Al2GeO5 in Pnma, (010) surface; DFT (r2SCAN); ionization energy 8.2 eV
orthorhombic Rb$_2$HgH$_4$ (rubidium mercury hydride) in Fddd, no. 70, (010) surface plane; DFT (r2SCAN); ionization energy 5.0 eV
InAl3Sb4 in I-42m, (102) surface; r2SCAN+rVV10; ionization energy 5.0 eV
monoclinic K$_4$CuCl$_5$ (potassium copper chloride) in P2/c, no. 13; DFT (r2SCAN); volume 30 Å³ per atom
monoclinic Ti$_4$ZrScZn$_{12}$O$_7$N$_{11}$ in Pc, no. 7; hybrid DFT (HSE06); volume 12 Å³ per atom
orthorhombic Ru$_4$Ti$_8$Cu$_9$La$_2$O$_{36}$ in Immm, no. 71; DFT (r2SCAN); volume 10 Å³ per atom
Mn15Co21Zn2 in P-1; DFT (r2SCAN); density 8.18 g/cm³; energy above competing phases 68 meV/atom; cohesive energy 4.06 eV/atom; states at Fermi level 0.64 per eV per atom
trigonal Sr$_2$SeF$_2$ in P$\bar{3}$m1, no. 164; hybrid DFT (HSE06); computed band gap 3.9 eV
tetragonal ThCu$_4$Bi$_2$O$_4$S$_4$ in I4/mmm, no. 139, spin polarization neglected; r2SCAN+rVV10; formation energy -1.3 eV per atom
trigonal Sc$_3$Mg$_2$B$_4$ (scandium magnesium boride) in P$\bar{3}$m1, no. 164; DFT (r2SCAN); magnetic moment 0.0 μB per atom
BaZr2Si8N14 in P3m1; DFT (r2SCAN); magnetic moment 0.0 μB per atom
Ba3Cu2In2O5Se2 in I4/mmm; DFT (r2SCAN); volume 18 Å³ per atom
NaBO2 in R-3c; DFT (r2SCAN); density 2.56 g/cm³; energy above competing phases -30 meV/atom; cohesive energy 5.66 eV/atom; vs experiment: density = 2.46 g/cm³ (298 K)
monoclinic Sc-Rh-Ga compound Sc$_2$Rh$_3$Ga$_9$(100) in C2/c, no. 15; DFT (r2SCAN); work function 4.6 eV
GeOsS in P212121; r2SCAN+rVV10; volume 16 Å³ per atom
HoNi4Zn in F-43m; DFT (r2SCAN); density 9.75 g/cm³; energy above competing phases -8 meV/atom; states at Fermi level 0.62 per eV per atom
1T-HfTe$_2$ in P$\bar{3}$m1, no. 164; r2SCAN+rVV10; bulk modulus 27 GPa
orthorhombic Al$_4$Gd$_3$SiO$_{11}$N in F222, no. 22; DFT (r2SCAN); volume 11 Å³ per atom
monoclinic Ca$_5$MgCd$_4$O$_{10}$ (calcium magnesium cadmium oxide) in C2/m, no. 12; r2SCAN+rVV10; volume 13 Å³ per atom
trigonal CuMo$_3$Te$_6$ (copper molybdenum telluride) in P3m1, no. 156; r2SCAN+rVV10; shear modulus 24 GPa; Young's modulus 59 GPa
orthorhombic Ba-Ag-Al compound BaAg$_5$Al$_7$ in Imm2, no. 44; DFT (r2SCAN); density 5.92 g/cm³; energy above competing phases 28 meV/atom; cohesive energy 3.32 eV/atom; states at Fermi level 0.24 per eV per atom
Rb2LiAlAs2 in Pmma, (101) surface; r2SCAN+rVV10 (remark: about 1.1 eV more on a face of like energy); semilocal electron affinity 1.95 eV; semilocal ionisation energy 2.09 eV
rhombohedral Sn$_2$AsTe in R$\bar{3}$m, no. 166; RPBE (remark: on (0001)); potential of zero charge in RPBE 0.04 V; double layer's capacitance in RPBE 13.0 μF/cm²
tetragonal ZnCoLa$_2$NaB in P4/nmm, no. 129; r2SCAN+rVV10; density 5.16 g/cm³; energy above competing phases 40 meV/atom; cohesive energy 4.02 eV/atom; states at Fermi level 0.69 per eV per atom